When the reaction SiCl2(g) + H* → SiHCl2* (insertion in a surface bond) at a surface Si atom on hydrogen-covered silicon (111) surface (surface supercell of 1.15 nm²) is calculated with RPBE//r²SCAN+rVV10 (remark: not checked against measurements), the activation barrier from the adsorbed state is 0.62 eV, the transition-state energy relative to the separated reactants is 0.72 eV, the activation energy for the back reaction is 1.81 eV and the effective energy barrier (largest climb from any state to any later state on the path) is 0.72 eV.
We ran rev-vdW-DF2//r²SCAN+rVV10 on the reaction N2H4(g) → N2H3* + H* (dissociative adsorption; N2H3 goes to the Al atom and H to the N atom) at two bonded surface atoms (bare Al and bare N) on clean AlN(10-10) (1.23 nm² cell) (remark: r2SCAN+rVV10 missed its lab check on barriers) and found that its activation barrier from the adsorbed state is 0.50 eV, its transition-state energy relative to the separated reactants is -2.04 eV and its activation energy for the back reaction is 1.42 eV.
We ran r²SCAN+rVV10 on the reaction C (second layer) + Ge (top layer) → C (top layer) + Ge (second layer) (direct exchange between the top two layers; the two bonded atoms swap places directly, with no adatom or vacancy to help) on unpassivated, adsorbate-free Ge(001) surface, 2×1 (surface supercell of 2.56 nm²) (remark: not checked against measurements) and found that its energy barrier is 1.92 eV and its activation energy for the back reaction is 2.11 eV.
We ran HSE06-D3(BJ)//r²SCAN+rVV10 on the reaction H* + H* → H2(g) (recombinative desorption) with one atom from each of two neighbouring top atoms that aren't dimerised (GeH-H and GeH-H) on H-covered Si(001)-2×1, with its top two layers of Ge (2.36 nm² cell) (remark: r2SCAN+rVV10 missed its lab check on barriers; a lower path may exist) and found that its energy barrier is 2.14 eV and its reverse activation barrier measured from the adsorbed final state is 2.22 eV.
We ran HSE06-D3(BJ)//r²SCAN+rVV10 on the reaction CH3S* + H* → MeSH at a full inhibitor layer of methanethiol (bound by MeSH + OH* → CH3S* + H2O; 4.5 per nm²) on amorphous Al2O3 with 7.2 OH/nm² (supercell area of 1.11 nm²) (remark: r2SCAN+rVV10 missed its lab check on layers' densities and losses; an unconfirmed saddle; one patch of a glass that a learned potential made; the slab has a lower form) and found that its energy barrier is 0.97 eV.
When the reaction O-AlMe2* + N2H4 → O-AlMe(NHNH2)* + CH4 (co-reactant's ligand exchange; following O-H* + AlMe3 → O-AlMe2* + CH4; the grafted Al is bonded to one O and one OH of the surface) on α-cristobalite SiO2(101) with 4.9 single Si-OH groups per nm² (surface supercell of 1.63 nm²) is calculated with r²SCAN+rVV10 (remark: this method missed its lab check on barriers), the activation barrier from the adsorbed state is 0.82 eV, the transition-state energy relative to the separated reactants is -0.29 eV and the reverse activation barrier measured from the adsorbed final state is 0.45 eV.
When the reaction Sc-O + H2O → Sc-OH + H-O of one molecule with one Sc-O bond in amorphous Sc2O3 network (one representative scissile bond (2.31 Å), attacked Sc centre bound to 7 O, leaving-group O bound to 4 Sc at 90°, 100° and 132° to the scissile bond) is calculated with r²SCAN on r²SCAN+rVV10 geometries (remark: barely checked against measurements; a learned potential made the glass; other bonds change too; probably about 0.2 eV too low, to judge by coupled cluster on molecules; the search is unsure in glasses with a metal; includes the molecule's move from another atom, where it may react more easily; a higher saddle may lie on the way), the barrier height from the molecule's lowest-energy configuration adjacent to the bond is 0.81 eV.
We ran PBE0-D3(BJ) on r²SCAN+rVV10 geometries on the reaction Si-C + HF → Si-F + H-C of one molecule with one Si-C bond in Si28B24N54C8H10 model of amorphous SiBCN with 8 at.% hydrogen (single site selected for low ETS, d(Si–C) = 1.82 Å, attacked Si bonded to 3 N + 1 C, leaving C to 1 B + 2 Si at θ = 106°, 133° from this bond) (remark: barely checked against measurements; the glass is a bond-switching model; other bonds change too; this glass's gap and easiest reactions may be those of defects; probably about 0.2 eV too low, to judge by coupled cluster on molecules; the attacked bond doesn't fully break) and found that its barrier height from the molecule's lowest-energy configuration adjacent to the bond is 0.29 eV.
When the reaction F* + SiF3* → SiF4 (ligand's removal by a reducing agent's fragment; following SiF4 → SiF3* + F*; the grafted Si is bonded to three Mo of the surface) on bare Mo(110) surface (surface supercell of 1.12 nm²) is calculated with r²SCAN+rVV10 (remark: not checked against measurements; a higher saddle may lie on the way), the energy barrier is 0.72 eV, the reverse activation barrier measured from the adsorbed final state is 0.12 eV and the overall energy barrier including desorption (largest rise from any state to a later one) is 1.46 eV.
When the reaction Mo(C6H6)2 → C12H11Mo* + H* (by C-H scission) on clean C54-TiSi2(001) surface (supercell area of 1.57 nm²) is calculated with r²SCAN+rVV10 (remark: this method missed its lab check on barriers; a lower, reacted state exists; the saddle may be that of another motion; the slab has a lower form), the Ea from the adsorbed state is 1.57 eV.
When the reaction N-Hf(NMe2)3* + N2H4 → N-Hf(NMe2)2(NHNH2)* + HNMe2 (co-reactant's ligand exchange; following N-H* + Hf(NMe2)4 → N-Hf(NMe2)3* + HNMe2; the grafted Hf is bonded to one NH and one NH2 of the surface) on β-Si3N4 (0001) surface with NH2 and NH densities of 6.0 and 6.0 nm⁻², respectively (surface supercell of 1.50 nm²) is calculated with RPBE//r²SCAN+rVV10 (remark: r2SCAN+rVV10 missed its lab check on barriers; a higher saddle may lie on the way), the activation barrier from the adsorbed state is 1.42 eV, the transition-state energy relative to the separated reactants is 1.16 eV and the reverse activation barrier measured from the adsorbed final state is 1.07 eV.
When the reaction Zr(NMe2)4 → C8H23N4Zr* + H* (by C-H scission; Zr(NMe2)4 = tetrakis(dimethylamido)zirconium) at a full inhibitor layer of aniline (bound by aniline → C6H6N* + ½ H2; 2.0 per nm²) on bare W(110) surface (supercell area of 1.48 nm²) is calculated with rev-vdW-DF2//r²SCAN+rVV10 (remark: not checked against measurements; its electronic state is in doubt), the Ea from the adsorbed state is 0.55 eV.
We ran HSE06-D3(BJ)//r²SCAN+rVV10 on the reaction CH3O3S* + H2O → MeSO3H + OH* at a full inhibitor layer of methanesulfonic acid (bound by MeSO3H + OH* → CH3SO3* + H2O; 4.2 per nm²) on amorphous HfO2 with 6.7 OH/nm² (supercell area of 1.19 nm²) (remark: r2SCAN+rVV10 missed its lab check on layers' densities and losses; a higher saddle may lie on the way; one patch of a glass that a learned potential made) and found that its Ea from the adsorbed state is 2.54 eV and its transition-state energy relative to the separated reactants is 1.69 eV.
We ran rev-vdW-DF2//r²SCAN+rVV10 on the etch step *CuF + *F → CuF2(g) (the Cu is an adatom, and takes F from the terrace) on Cu(111) with 1.1 F per nm² on its terrace (0.88 nm² cell) (remark: not checked against measurements; a higher saddle may lie on the way) and found that its reaction barrier is 0.22 eV and its reverse reaction barrier with the products still adsorbed is 0.59 eV.
When the reaction MoO2Cl2 → MoOCl2* + O* on bare NiAl(110) surface (supercell area of 0.92 nm²) is calculated with r²SCAN+rVV10 (remark: this method missed its lab check on barriers; a structure isn't fully relaxed; other bonds change too), the Ea from the adsorbed state is 0.60 eV.
When the reaction GaCl3(g) → GaCl2* + Cl* (dissociative adsorption; the two halves go to opposite ends of two neighbouring dimers) at whichever two nearby dimer atoms give the lowest path (bare Ge and bare Ge) on unpassivated, adsorbate-free Ge(001) surface, 2×1 (surface supercell of 2.56 nm²) is calculated with HSE06-D3(BJ)//r²SCAN+rVV10 (remark: r2SCAN+rVV10 missed its lab check on barriers; a higher saddle may lie on the way; a lower path may exist), the activation barrier from the adsorbed state is 0.55 eV and the transition-state energy relative to the separated reactants is -1.77 eV.
When the reaction N-H* + InMe3 → N-InMe2* + CH4 (first ligand exchange) on TiN(111), with a full layer of NH in the places of the next N (0.93 nm² cell) is calculated with r²SCAN+rVV10 (remark: this method missed its lab check on barriers), the activation barrier from the adsorbed state is 0.81 eV, the transition-state energy relative to the separated reactants is 0.07 eV, the reverse activation barrier measured from the adsorbed final state is 1.65 eV and the overall energy barrier including desorption (largest rise from any state to a later one) is 0.81 eV.
We ran HSE06-D3(BJ)//r²SCAN+rVV10 on the reaction MoOF5* + H2 → MoHOF4* + HF on amorphous TiO2 with 4.1 OH per nm², carrying the product of O-H* + MoF6 → O-MoF5* + HF (with that O pulled off the surface in the product's settled form) (supercell area of 1.46 nm²) (remark: not checked against measurements; one patch of a glass that a learned potential made; the adsorbed and transition states count from slightly different forms of the surface; the precursor's own reaction is doubtful; the reference surface relaxed to a lower form; the surface rearranged as it relaxed) and found that its Ea from the adsorbed state is 1.53 eV.